Task: estimate the HSE06 on r2SCAN geometries result for an In atom (bonded to 7 O; 3.17 Å from the defect) at interstitial H (charge -1; as H on metal; nearest metals In at 1.9 Å, In at 2.0 Å, Ga at 2.7 Å, In at 3.2 Å and In at 3.2 Å) in a-InGaO (In:Ga = 3:1) (remark: such values missed their lab check, which had only other elements; a learned potential made the glass; usually not the lowest form at this charge; includes a lasting rearrangement of the glass).
Answer: quadrupole coupling C_Q of ¹¹⁵In 167 MHz

Task: estimate the DFT-r2SCAN result for an In atom (with a share of the trapped electrons; neighbours O at 2.11, 2.21, 2.27 and 2.52 Å; nearest metal In at 2.86 Å; 1.65 Å from the defect) at an O vacancy (charge 0; the missing O was bonded to 3 In and 1 Zn; nearest metals In at 1.6 Å, Zn at 1.8 Å, In at 2.0 Å, In at 2.9 Å and In at 3.7 Å) in amorphous In-Zn oxide (In:Zn = 2:1) (remark: such values missed their lab check, which had only other elements; a learned potential made the glass; includes a lasting rearrangement of the glass; the sign means little, as η is near 1).
Answer: quadrupole coupling C_Q of ¹¹⁵In 311 MHz and field-gradient asymmetry η 0.99